DFT results

## Ag3TiAl4 (P4/mmm, #123), constrained to the Ag3CoAl4 lattice
PBEsol results
theoretical electronic band gap: 0.00 eV